copper aluminum telluride (Cu3AlTe4) [I-42m] by r2SCAN+rVV10 → cell volume per atom 26 A^3/atom
CaMg(PO4)F [C2/c] by r2SCAN shifted to the HSE06 gap → static index of refraction (electronic only) 1.61, ε_inf 2.58, index of refraction n for 589 nm light 1.62, Δn(λ → ∞) 0.026, Δn at 589 nm 0.027, Abbe value 82 [expt.: refractive index = 1.594 (isokite, at 589 nm, monoclinic)]
tantalum nickel selenide (TaNi2Se6) [C2/m] by r2SCAN+rVV10 → mean net atomic charge of Ni from Bader analysis 0.52 e, mean net atomic charge of Ta from Bader analysis 1.86 e, mean net atomic charge of Se from Bader analysis -0.48 e
HfIr4Zn2Sn [P4/mmm] by DFT-r2SCAN → shortest Ir–Sn bond length 2.70 Å, shortest Ir–Zn bond length 2.70 Å, shortest Hf–Ir bond length 2.74 Å
intermetallic W2Ir9Pt [P4/mmm] by DFT-r2SCAN → shortest W–Ir bond length 2.64 Å, Ir–Ir nearest-neighbor distance 2.70 Å, shortest Ir–Pt bond length 2.74 Å
ordered ScSe0.5S0.5 [R3m] by DFT-r2SCAN → mean net atomic charge of Sc from Bader analysis 1.58 e, mean net atomic charge of Se from Bader analysis -1.41 e, mean net atomic charge of S from Bader analysis -1.75 e
hafnium iron germanide (Hf3FeGe3) [C2/m] by DFT-r2SCAN → ΔHf -0.6 eV per atom
Ba2PtAuN [P4/mmm] by r2SCAN+rVV10 → real relative permittivity (n² − k²) at 633 nm -3.3, ε2 at 633 nm 5.2